Computed values

Within r2SCAN0, orthorhombic Zr4Ca23BaO32 (Cmmm, #65) is found to have a net magnetic moment μ of 0.00 μ_B/atom.
Within r2SCAN+rVV10, rhombohedral Lu2NaCsTe4 (R-3m, #166) is found to have a net magnetic moment μ of 0.00 μ_B/atom.